Computed values

Formula & Case & Theory & Remark & Result \\
\hline
gaseous Ga(acac)3 & name: tris(acetylacetonato)gallium & G0W0@ωB97X-D3(BJ)//ωB97X-D3(BJ) & not checked against measurements & binding energy of occupied level 8, counted from the highest, with levels of like energy grouped 12.5 eV; binding energy of occupied level 9, counted from the highest, with levels of like energy grouped 12.8 eV; binding energy of occupied level 10, counted from the highest, with levels of like energy grouped 13.4 eV; binding energy of occupied level 11, counted from the highest, with levels of like energy grouped 13.6 eV; binding energy of occupied level 12, counted from the highest, with levels of like energy grouped 14.2 eV; binding energy of occupied level 13, counted from the highest, with levels of like energy grouped 14.3 eV \\
gaseous ZnFCl & name: chlorofluorozinc & G0W0@ωB97X-D3(BJ)//ωB97X-D3(BJ) & not checked against measurements & binding energy of occupied level 8, counted from the highest, with levels of like energy grouped 35.2 eV \\
gaseous InBr3(py) & name: tribromo(pyridine)indium & G0W0@ωB97X-D3(BJ)//ωB97X-D3(BJ) & not checked against measurements & binding energy of occupied level 8, counted from the highest, with levels of like energy grouped 14.4 eV; binding energy of occupied level 9, counted from the highest, with levels of like energy grouped 15.2 eV; binding energy of occupied level 10, counted from the highest, with levels of like energy grouped 16.1 eV; binding energy of occupied level 11, counted from the highest, with levels of like energy grouped 17.4 eV; binding energy of occupied level 12, counted from the highest, with levels of like energy grouped 17.6 eV; binding energy of occupied level 13, counted from the highest, with levels of like energy grouped 19.1 eV \\
gaseous Si(O)Me2 & name: dimethyloxosilicon & G0W0@ωB97X-D3(BJ)//ωB97X-D3(BJ) & not checked against measurements & binding energy of occupied level 8, counted from the highest, with levels of like energy grouped 23.1 eV; binding energy of occupied level 9, counted from the highest, with levels of like energy grouped 23.7 eV; binding energy of occupied level 10, counted from the highest, with levels of like energy grouped 28.0 eV \\